r²SCAN+rVV10 run on P21/c HfO2 with 18.8% of the cations replaced by Pr, charge-balanced by O vacancies at 4.69% site concentration, stress-free, one quasi-random Hf26Pr6O61 cell (remark: not checked against measurements) finished: bulk modulus (Voigt–Reuss–Hill average) = 163 GPa, shear modulus (Voigt–Reuss–Hill average) = 78 GPa
PBEsol run on otherwise H-covered Si(001)-2×1, band of the antisymmetric Ge-H stretch of GeH3 bonded to Ge (2 modes per cell) at the reacting site after the step Ge2H6(g) → Ge2H5* + H* (at the two atoms of one dimer (bare Ge and bare Ge)), 2.4 nm² cell (remark: not checked against measurements; the product may have lower forms; rough, from few k-points) finished: integrated IR absorption intensity per cell, summed over both in-plane polarisations = 220 km/mol
LC-ωPBE-D3(BJ)/SMD//B3LYP-D4 run on Ge–O scission in SiGe oxide by F⁻(aq) (cluster model: Ge(OH)3-OSiH3), 6 further explicit waters, etchant at 1 mol/L, associative path (remark: this method missed its lab check; the change with temperature is unreliable) finished: lg(k/s⁻¹) per bond from Eyring theory at 80 °C and c(etchant) = 1 mol/L = 2.7
r²SCAN with HSE06 band edges run on orthorhombic ZrPbO3, Ru(i) (remark: a lower state may be missing) finished: ZPL position for hole capture by a center of charge +1 = 2.05 eV, Franck–Condon relaxation energy on hole trapping by the +1 charge state = 0.62 eV, ⟨ħω⟩ (h⁺ capture, initial q = +1) = 47 meV, lower limit of the Huang-Rhys parameter for hole capture at q = +1 = 13.1, classical activation barrier to radiationless hole capture at a centre of charge +1 = 0.84 eV, photoluminescence linewidth at 300 K for recombination of a valence-band hole with the defect in charge state +1 = 0.47 eV
r²SCAN+rVV10 run on (001)-oriented polar orthorhombic HfO2 (space group Pca2_1) between short-circuited titanium-terminated TiN(111) electrodes, 8 cation planes thick, rock-salt TiN strained to fit the film, abrupt single-domain model, polarization counted from cubic fluorite, with 1 O removed for each outermost cation at its top interface, at the bottom electrode (remark: this method missed its lab check; electrons in the film probably pin an interface's barrier; includes any change in the interface's bonding) finished: change in the interfacial barrier E_C − E_F on ferroelectric switching (P away from minus toward the electrode) = -0.26 eV
r²SCAN+rVV10 on rescaled rev-vdW-DF2 geometries run on TiN(100) surface with one top-plane N atom replaced by Ti, Ti relaxes off the site (remark: the same calculation in rev-vdW-DF2 missed its lab check on pure metals; magnetic, but relaxed without spin; metastable, as the impurity lies lower away from the site) finished: substitutional formation energy of Ti on the N site relative to bulk Ti and NH3(g) − 3/2 H2 = 5.00 eV
transition-state theory with Eckart tunneling on ωB97M-V//ωB97X-D3(BJ) run on metathesis reaction Ti(CH3)Cl3 + SiH(CH3)3 → TiH(CH3)Cl2 + SiCl(CH3)3 in the gas phase (remark: not checked against measurements) finished: log10 of the reaction efficiency k/k_coll at 100 °C in the high-pressure limit = -19.9, log10 of the reaction efficiency k/k_coll at 200 °C in the high-pressure limit = -17.0, log10 of the reaction efficiency k/k_coll at 300 °C in the high-pressure limit = -15.1, log10 of the reaction efficiency k/k_coll at 400 °C in the high-pressure limit = -13.7
harmonic transition-state theory on rev-vdW-DF2 run on reaction Ru(chd)(CO)* → Ru(chd)* + CO* on Ru/Si-terminated CsCl-type RuSi(110) precovered with 14.4 Si per nm², 0.97 nm² cell, chd: 1,3-cyclohexadiene (remark: this method missed its lab check on clean surfaces' barriers; the surface itself rearranges; the saddle has no imaginary mode on a rigid slab) finished: log10(k_f/s⁻¹) at 200 °C = -0.3, log10(k_f/s⁻¹) at 300 °C = 1.9, log10(k_f/s⁻¹) at 400 °C = 3.4
optB88-vdW//rev-vdW-DF2 run on surface reaction cyclo[CH(SiH3)CHCHCHCH]* → (C5H5)* + SiH3* over the Si-terminated (110) plane of Mo5Si3 (remark: not checked against measurements) finished: energy of reaction with all species adsorbed separately = -0.39 eV
DD-PBE0 on HSE06 geometries run on α-Al2O3 (R-3c, no. 167), C(Al)-Zn(Al) associate, charge +2, spin 1, about C1 symmetry, nucleus: Zn with 5 O at 1.92 to 2.12 Å, part of the defect, 1.96 Å from the atom with the most spin (remark: the isotropic part lacks core polarization) finished: isotropic hyperfine coupling constant of ⁶⁷Zn = -8.05 MHz, axial component (A∥ − A_iso)/2 of the ⁶⁷Zn hyperfine tensor = 1.37 MHz
B2GP-PLYP-D3(BJ)//ωB97X-D3(BJ) run on gas-phase dissociative ionization e⁻ + Nb(iPr)F4 → NbF4⁺ + iPr + 2 e⁻ (remark: not checked against measurements) finished: thermodynamic threshold energy at 0 K = 10.34 eV
r2SCAN run on am-In2O3, In atom (bonded to 5 O; to 6 O without the defect; 2.56 Å from the defect) at an O vacancy holding one H (charge +1; as H on metal; the missing O was bonded to 4 In; nearest metals In at 2.3 Å, In at 2.4 Å, In at 2.5 Å, In at 2.6 Å and In at 3.5 Å) (remark: such values missed their lab check, which had only other elements; a learned potential made the glass) finished: ¹¹⁵In NMR quadrupolar coupling parameter C_Q = -289 MHz, asymmetry parameter of the nuclear quadrupole interaction = 0.49
r²SCAN with semicore states run on In-Zn-O in the amorphous phase (In:Zn at. ratio 2:1), O atom (bonded to 2 In and 3 Zn at 2.08 to 2.30 Å), defect-free, quenched sample 3 (remark: such values missed their lab check; a learned potential made the glass; the sign means little, as η is near 1) finished: C_Q (e²qQ/h) of ¹⁷O = 1.85 MHz
r2SCAN run on a-InGaZnO4 model prepared by cooling at 3 K/ps, Zn atom (bonded to 5 O; 3.29 Å from the defect) at an O vacancy with one H 2.4 Å away (charge -1; as H on metal; the missing O was bonded to 2 Ga and 1 Zn; the metals nearest to the vacant site are Zn at 1.4 Å, Ga at 1.4 Å, Ga at 2.0 Å, Zn at 3.4 Å and Zn at 3.7 Å) (remark: such values missed their lab check; a learned potential made the glass; it may ionize in a larger cell; metals trap two of the electrons, and in HSE06 such forms are almost never as stable as charge +1) finished: C_Q(⁶⁷Zn) = -32.8 MHz, asymmetry parameter of the nuclear quadrupole interaction = 0.40
r²SCAN+rVV10//rev-vdW-DF2 run on BH3* + F* → BH2* + HF* on Ir(211) (12.8 F/nm² precoverage), 1.09 nm² cell (remark: the same calculation in rev-vdW-DF2 missed its lab check on clean surfaces' barriers; the layer rearranges into a higher form than its reference, and a lower one may exist) finished: activation barrier with respect to the separately adsorbed reactants = 0.25 eV
r2SCAN run on In-Zn-O in the amorphous phase (In:Zn at. ratio 1:5), In atom (bonded to 5 O; 3.67 Å from the defect) at an O vacancy (charge 0; the missing O was bonded to 2 In and 2 Zn; nearest metals In at 1.2 Å, Zn at 2.0 Å, In at 2.5 Å, Zn at 2.7 Å and Zn at 3.6 Å) (remark: not checked against measurements; a learned potential made the glass; with the core hole its sign may differ) finished: In 1s binding energy shift in the initial-state approximation, relative to the In mean in the pristine film = 0.34 eV, In 1s BE shift (initial state only, same atom, defective minus pristine) = 0.08 eV